previously adsorbate-free noncrystalline HfO2 surface in which 5.0 oxygen atoms per nm² have been exchanged for sulfur, surface area of 1.20 nm² per cell by r2SCAN+rVV10 (remark: a rebuilt layer, which a real surface needn't reach; one patch of a glass that a learned potential made) -> shift of the vacuum level from the unmodified surface (against the potential deep in the slab) 0.92 eV